Calculated properties

binary-encounter-Bethe (BEB) theory on Hartree-Fock orbitals with an ωB97M-V threshold run on gaseous InCl3(thf), name: trichloro(tetrahydrofuran)indium (remark: not checked against measurements) finished: electron-impact TICS at 12 eV = 0.352 Å², electron-impact TICS at 15 eV = 2.69 Å², electron-impact TICS at 20 eV = 7.75 Å², electron-impact TICS at 30 eV = 15.1 Å², electron-impact TICS at 50 eV = 21.6 Å², electron-impact TICS at 70 eV = 23.2 Å²
DD-r²SCAN run on gallium arsenide GaAs, v_As, spin state with total moment 0 μB for defect charge +1 and 1 μB for defect charge 0 (remark: one charge is never the lowest (negative U)) finished: ε(0/+) − Ev = 0.87 eV, Ec − ε(0/+) = 0.48 eV
rev-vdW-DF2//r²SCAN+rVV10 run on amorphous Al2O3 with 7.2 OH/nm², reaction O-H* + Si2H6 → O-SiH3* + SiH4, surface cell area 1.11 nm² (remark: r2SCAN+rVV10 missed its lab check on barriers; one patch of a glass that a learned potential made; other bonds change too; the slab has a lower form) finished: transition-state energy referenced to the reactants at infinite separation = 0.43 eV
r²SCAN run on m-HfO2, v_O, on O bonded to 4 Hf at 2.20 Å on average, magnetization 1 μB per cell at charge -1 and 2 μB per cell at charge -2 (remark: the spin is unsure; one charge would lose its carrier to a band; the host also self-traps holes; such energies were too low in their lab check) finished: Eem for hole capture at q = -2 (vertical, if radiative) = 4.16 eV
r²SCAN run on Si-segregated Mo(110)/wz-AlN(000-1) coincidence interface, N-terminated, most open Mo site, solute density 1/0.84 nm⁻², coincidence cell 6:5, twist 19.5°, ε(AlN) = 1.4%, -0.6% (remark: not checked against measurements; an idealized interface, with no sites tried inside the AlN) finished: segregation energy ΔE_seg from a bulk Mo substitutional site (negative if bound) = 0.06 eV
transition-state theory on rev-vdW-DF2//r²SCAN+rVV10 run on clean Mo(110) surface, reaction Hf(NMe2)4 → Hf(NMe2)3* + NMe2* (Hf(NMe2)4 = tetrakis(dimethylamido)hafnium) at a full inhibitor layer of butylphosphonic acid (bound by BuPO3H2 → PC4H10O3* + ½ H2; 5.9 per nm²), 10 Pa gas pressure, 1.54 nm² cell (remark: not checked against measurements; a structure isn't fully relaxed; a surface atom is drawn up, over an unknown barrier; an inhibitor lifts off the surface, over an unknown barrier; from a constrained structure, not a true saddle; includes a rearrangement of the surface; its electronic state is in doubt; the final products' energy is unknown; the inhibitors move aside, over an unknown barrier; the top may be a constrained point on the way into the layer; with estimated vibrations) finished: log10 of the net rate per site in s⁻¹ at 150 °C, ignoring competing reactions = -75.7, log10 of the net rate per site in s⁻¹ at 250 °C, ignoring competing reactions = -62.4, log10 of the net rate per site in s⁻¹ at 350 °C, ignoring competing reactions = -53.4
HSE06 on r²SCAN geometries run on amorphous InGaZnO4, Zn atom (bonded to 4 O; 2.52 Å from the defect) at an O vacancy holding two H (charge +2; as one H on metal and a hydroxyl; the missing O was bonded to 3 In and 1 Ga; nearest metals In at 2.1 Å, In at 2.2 Å, Ga at 2.3 Å, In at 2.4 Å and Ga at 3.4 Å) (remark: such values missed their lab check; a learned potential made the glass) finished: ⁶⁷Zn NQCC (C_Q) = 16.3 MHz
r²SCAN run on Al_ad on Al/Lu-terminated L1_2-Al3Lu(111), unreconstructed surface (remark: this method missed its lab check on pure metals' adatoms; this ideal face wouldn't be stable in equilibrium) finished: barrier height for migration = 0.79 eV
HSE06 run on hexagonal La2O3, v_La-v_O pair, charge -2, spin 1/2, on the O site with 4 La at a mean 2.39 Å, about Cs symmetry, nucleus: La with 6 O at 2.35 to 2.66 Å, 4.02 Å from the atom with the most spin, mean of 2 alike (remark: the isotropic part lacks core polarization) finished: isotropic part of the ¹³⁹La hyperfine tensor = 265 MHz, b(¹³⁹La) (A∥ = a_iso + 2b) = 25.3 MHz
r²SCAN+rVV10 run on polar orthorhombic (Pca21) Hf0.5Zr0.5O2, (101)-oriented film, ε = +3% (biaxial), one Hf16Zr16O64 special quasirandom structure, monodomain, x1 along the long cell axis, x3 along P referenced to fluorite (remark: functionals disagree widely) finished: e33 (clamped-ion) = 0.60 C/m², internal-strain contribution to the piezoelectric constant e33 = -2.89 C/m²
HSE06 on r²SCAN+rVV10 geometries run on Gd-doped zinc-blende AlN (25% of cations replaced), no applied stress, one SQS realization with cell contents Al36Gd12N48 (remark: this method missed its lab check; 4f levels left out) finished: calculated VBM–CBM gap (counting any defect levels) = 3.8 eV
PBEsol ΔSCF on r²SCAN+rVV10 geometries run on bare CoSi2(111), ending in a Si-Co-Si trilayer, Cl atom (bonded to Al) of intact adsorbed AlCl3, coverage 0.91 per nm² (remark: its lab check passed, but had no case like this) finished: binding energy of the Cl 2p3/2 photoemission line (zero at the Fermi level, calibrated using one measured line) = 198.61 eV